Calculated properties

[PBE0-D3(BJ) on r²SCAN+rVV10 geometries] a-SiCN:H with 21 at.% H (modeled as Si46N32C26H28), one Ne atom, bottleneck in one cell, ring of 9 Si + 4 C + 5 N, center 1.45 Å from the closest atom of the pristine glass, closest contact d(Ne–H) = 1.82 Å (remark: not checked against measurements; the glass is a bond-switching model): activation energy of permeability (peak of the lowest-barrier path across the glass, gas-phase reference) = 1.03 eV, migration energy Em (deepest site to the peak of the lowest-barrier path across the glass) = 1.05 eV
[r²SCAN + SOC + Boltzmann transport with a constant mean free path] AlNiHf (P-62m), geometry optimized at the r²SCAN level (remark: not checked against measurements): transverse ordinary magnetoresistance Δρ/ρ0 (three-axis mean, B × mean free path = 100 T·nm) = 1.2 %, transverse ordinary magnetoresistance Δρ/ρ0 (three-axis mean, B × mean free path = 1000 T·nm) = 34 %, longitudinal orbital magnetoresistance Δρ/ρ at Bℓ = 100 T nm, averaged over three axes = 0.47 %, longitudinal orbital magnetoresistance Δρ/ρ at Bℓ = 1000 T nm, averaged over three axes = 13 %
[PBEsol (partly with r²SCAN force constants) + T-matrix and Boltzmann transport] bixbyite indium(III) oxide, Si(In), In site with S6 symmetry, charge state +1, free-carrier scattering neglected, defect concentration 1 × 10²⁰ cm⁻³ (remark: the same calculation in r2SCAN missed its lab check on dopants that give free carriers): avg. phonon-defect scattering rate (ΔM only, f = 0.5 THz) = 0.0095 ns⁻¹, avg. phonon-defect scattering rate (ΔM only, f = 1 THz) = 0.14 ns⁻¹, avg. phonon-defect scattering rate (ΔM only, f = 1.5 THz) = 0.69 ns⁻¹, avg. phonon-defect scattering rate (ΔM only, f = 2 THz) = 2.2 ns⁻¹, avg. phonon-defect scattering rate (ΔM only, f = 3 THz) = 16 ns⁻¹, avg. phonon-defect scattering rate (ΔM only, f = 4 THz) = 33 ns⁻¹
[r²SCAN+rVV10] polar orthorhombic (Pca21) HfO2 with N on 3.12% of the anion sites and F on 3.12% of the anion sites, stress-free, Hf32O60N2F2 cell: effective coordination of F atoms = 2.9, average bond length of F = 2.230 angstrom
[rev-vdW-DF2] titanium atom replacing molybdenum in a free-standing 2H-MoSe2 monolayer (remark: such values missed their lab check): (−1/−2) CTL above the VBM = 1.36 eV, (−1/−2) CTL below the CBM = 0.14 eV, (-1/-2) charge transition level relative to the vacuum level = -4.18 eV
[r2SCAN] low-density amorphous InGaZnO4 (5.53 g/cm³), Zn atom (bonded to 4 O; 2.50 Å from the defect) at interstitial H (charge -1; as a hydroxyl; nearest metals Zn at 2.4 Å, Zn at 2.5 Å, Zn at 2.6 Å, In at 3.3 Å and Ga at 3.4 Å) (remark: such values missed their lab check; a learned potential made the glass; it may ionize in a larger cell; metals trap two of the electrons, and in HSE06 such forms are almost never as stable as charge +1; includes a lasting rearrangement of the glass): ⁶⁷Zn NQCC (C_Q) = 22.1 MHz, asymmetry ηQ of the quadrupole coupling tensor = 0.38
[ωB97M(2)//PBE0-D3(BJ)] gas-phase reaction P(NCO)3 → P(NCO)2 + NCO (remark: not checked against measurements): bond strength as the dissociation enthalpy at T = 298 K = 361.9 kJ mol⁻¹
[harmonic transition-state theory on rev-vdW-DF2] the reaction Al(N(CH3)2)2(Cp)* → Al(N(CH3)2)(Cp)* + N(CH3)2* on Al-terminated Al3Ta(110) (remark: this method missed its lab check on barriers): log10 of the forward rate constant in s⁻¹ at 200 °C = 7.2, log10 of the forward rate constant in s⁻¹ at 300 °C = 8.3, log10 of the forward rate constant in s⁻¹ at 400 °C = 9.0, log10 of the reverse reaction rate per site in s⁻¹ at unit coverages and 300 °C = 6.5, log10 γ at 300 °C, γ = reaction probability per gas-surface collision = 0.0
[CCSD(T)//ωB97X-D3(BJ)] dissociative electron capture by gaseous O2CH to give HCO + O⁻, parent molecule: the neutral radical of the formato ligand (remark: not checked against measurements): thermodynamic threshold energy at 0 K = 2.73 eV
[r²SCAN+rVV10] bare Cu(111), gain peak (mostly the bend of CH bonded to two C; the lower in wavenumber of 2 such) in the infrared difference spectrum (after less before, reacting groups only, field normal to the surface, 20 cm-1 line width) of the step aniline → NHPh* + H* (aniline dissociates at a bond to H), 0.9 nm² cell (remark: such values missed their lab check in r2SCAN+rVV10; the product may have lower forms): harmonic frequency = 1326 cm⁻¹
[r²SCAN-D4//ωB97X-D3(BJ)] dissociative electron capture by gaseous TaS2 to give TaS + S⁻ (remark: not checked against measurements; a ground state's spin is unsure): thermodynamic threshold energy at 0 K = 3.59 eV
[optB86b-vdW on r²SCAN geometries] Ti2CN (I41/amd), Ag diffusion by exchange with a vacancy, atomically ordered alloy, impurity substituting for titanium and paired with a vacant titanium site (remark: not checked against measurements; activation energies built on it missed their lab check): barrier to migration parallel to the (001) plane = 4.71 eV, upper-bound activation energy for migration in three dimensions = 5.00 eV, E_saddle,max (solute hops) − E_min (solute–vacancy pair) = 3.36 eV